Simulation summary

PBEsol on r2SCAN geometries predicts that rhenium diffusion via vacancies in Hf (No. 194) (occupying the Hf lattice site, associated with a missing Hf atom) (remark: the same calculation in r2SCAN missed its lab check on differences between solutes) has an activation energy of diffusion with equilibrium vacancies of 3.11 eV and an activation energy of diffusion at a fixed vacancy concentration of 0.76 eV.
DD-PBE0 on HSE06 geometries predicts that Cu_Y in cubic Y2O3 (No. 206) (charge -1, spin 1/2, on the Y site with 6 O at a mean 2.28 Å, about C1 symmetry, nucleus: Cu with 4 O at 1.96 to 2.13 Å, part of the defect and with the most spin) (remark: not checked against measurements) has a ⁶³Cu NQCC (eQV_zz/h) of 90.6 MHz.